Calculated properties

## tetragonal Ta₅Te₂ (space group I4/mmm, #139), free-standing 2D crystal, 2 monolayers
rev-vdW-DF2 results
work function: 3.8 eV

## tetragonal Ta₄Nb₅Rh (space group P4/mmm, #123), (1 1 0) surface, 9.2 Å thin film
PBEsol results
work function: 4.6 eV

## TiRhAs (space group P-62m), (10-10) surface, 22.3 Å film
r2SCAN results
work function: 3.9 eV

## orthorhombic Ta₆WMo₅ (space group Immm, #71), (0 0 1) surface, 6.8 Å thin film
r2SCAN results
work function: 4.7 eV